ωB97M-V//r2SCAN+rVV10 with a CCSD(T) cluster correction predicts that the reaction O-SiH3* + H2O + H2O → O-SiH2(OH)* + H2 + H2O (co-reactant's ligand exchange; following O-H* + SiH3(NiPr2) → O-SiH3* + HNiPr2; the grafted Si is bonded to one O of the surface) on α-cristobalite SiO2(101) with single silanols (one OH per surface Si) at 4.9 per nm² (1.63 nm² cell) (remark: not checked against measurements) has a co-adsorption energy of both molecules before reaction (negative if bound) of -1.28 eV, a reaction energy (from the separated reactants to the separated products) of -1.02 eV, a reaction energy (from the separated reactants to the adsorbed products, before desorption) of -1.72 eV and a desorption energy of both gaseous products of 0.70 eV.